Computed values

In2Al2As3Sb in C2, no. 5 was studied in PBEsol, where its ρ equals 4.871 g/cm3, its mean nearest-neighbor separation equals 2.530 Å, its a equals 13.32 Å, its unit-cell edge length b equals 5.996 Å, its c-axis lattice parameter equals 6.000 Å and its conventional unit-cell parameter β equals 116.3 °.
Within r2SCAN+rVV10, IrNi3 in R-3m, no. 166 (remark: doubtful: it includes the strain energy of another functional's geometry) is found to have a formation energy from the elements of 0.08 eV per atom.
A two-dimensional structure of SbBiSeTe2 (180°-twisted bilayer, Te-on-Se stacking) was studied in PBE+D3(BJ) (remark: doubtful), where its ionization potential equals 4.83 eV.
Ca2PbSn5 in Pmmm, no. 47 was studied in PBEsol, where its DOS within ~0.4 eV of E_F equals 0.426 states/eV per atom.